Simulation summary

KNaNi2O4 (C2/m) was studied in r²SCANh, where its band gap calculated with the r2SCANh hybrid functional equals 1.71 eV and its difference between the direct and fundamental band gaps (r2SCANh) equals 0.25 eV.
LiMnAs (P4/nmm) (transition: Néel) was studied in PBE force theorem, Monte Carlo, where its antiferromagnetic ordering temperature T_N (force theorem) equals 282 K. When it is measured, the Néel temperature is 374 K.
Within PBE, the cesium potassium copper arsenide CsK$_{2}$Cu$_{3}$As$_{2}$ (R$\bar{3}$m, rhombohedral) is found to have a ρ of 4.24 g/cc and an atomisation energy per atom of 2.69 eV per atom.
Within r²SCAN, the calcium titanium oxide CaTi$_{2}$O$_{5}$ (P$\bar{1}$, triclinic) is found to have a ρ of 3.60 g/cc, a decomposition energy (negative if stable) of 5 meV/atom and an atomisation energy per atom of 6.60 eV per atom.
Within r²SCAN, the tantalum vanadium tungsten arsenide Ta$_{2}$VW$_{6}$As (P4/nmm, tetragonal) is found to have a mean atomic volume of 16 Å³ per atom.
Within r²SCAN, Ni6Fe3Si3O16 (Cm) is found to have a ρ of 5.24 g/cc, a decomposition energy (negative if stable) of 26 meV/atom and an atomisation energy per atom of 5.49 eV per atom.
rocksalt tungsten carbide was studied in PBE, where its magnetic moment per atom equals 0.0 Bohr magnetons per atom.
Cs2SrCaBi2 (Pmc21) was studied in r²SCAN with spin-orbit coupling, where its Rashba coupling strength α$_{R}$ at the bottom of the conduction band in r2SCAN equals 0.05 eV Å, its uniaxial spin fraction at the CB edge (r2SCAN) equals 74 %, its r²SCAN-calculated overall uniaxial share of spin polarisation at the conduction band edge equals 74 % and its valley splitting at the valence band maximum (r2SCAN) equals 0.000 meV.
LaMnNi3Cu (P63/mmc) was studied in r²SCAN, where its ρ equals 7.99 g/cc, its decomposition energy (negative if stable) equals 57 meV/atom, its atomisation energy per atom equals 4.37 eV per atom and its DOS at the Fermi level equals 0.57 per eV per atom.
IrTe$_{2}$Cl (P2$_{1}$/m, monoclinic) was studied in r²SCAN+rVV10, where its ρ equals 7.55 g/cc, its decomposition energy (negative if stable) equals 151 meV/atom and its atomisation energy per atom equals 3.88 eV per atom.
Within r²SCAN, the silver copper fluoride AgCuF$_{5}$ (C2/c, monoclinic) is found to have a mean atomic volume of 13 Å³ per atom.
Within r²SCAN, intermetallic HfOsBe (P$\bar{6}$2m, hexagonal) is found to have an E$_{f}$ of -0.6 eV per atom.
Within r²SCAN, the vanadium osmium silicide VOsSi (Pnma, orthorhombic) is found to have a calculated energy gap of 0.0 eV.
Within r²SCAN+U, LiGaO$_{2}$ (lithium gallium oxide) (Cmc2$_{1}$, orthorhombic) is found to have an E$_{f}$ of -2.2 eV per atom.
LaV$_{2}$OF$_{5}$ (P4/mmm, tetragonal) was studied in r²SCAN+U, where its mean atomic volume equals 13 Å³ per atom.
the rubidium beryllium arsenide RbBe$_{4}$As$_{3}$ (P4/mmm, tetragonal) was studied in r²SCAN, where its E$_{f}$ equals -0.4 eV per atom.
M-type LuTaO4 (C2/c) was studied in r²SCANh, where its calculated minimum direct band gap equals 5.68 eV, its ρ equals 9.86 g/cc and its decomposition energy (negative if stable) equals -61 meV/atom. Measurements on LuTaO4 (phase not stated) find a density of 9.75 g/cm³.
Nb$_{2}$BN (Cmcm, orthorhombic) was studied in r²SCAN, where its magnetic moment per atom equals 0.0 Bohr magnetons per atom.
the sodium silver molybdenum oxide NaAgMoO$_{4}$ (Cmcm, orthorhombic) was studied in r²SCAN, where its E$_{f}$ equals -1.8 eV per atom.
Within r²SCAN, LiPt2Al (I4/mmm) is found to have a ρ of 13.20 g/cc, an atomisation energy per atom of 5.15 eV per atom and a DOS at the Fermi level of 0.167 per eV per atom.
Within r²SCAN, Mg(CN)2 (P-3m1) is found to have a mean atomic volume of 16 Å³ per atom.
Within r²SCAN, Li7NH4 (I4/mmm) is found to have an incompressibility of 36 GPa.
Within r²SCAN, intermetallic Fe$_{5}$Ir$_{3}$ (Im$\bar{3}$m, cubic) is found to have an E$_{f}$ of -0.2 eV per atom.
Within r²SCAN, Cs2HfTe3 (Cmcm) is found to have a mean atomic volume of 46 Å³ per atom.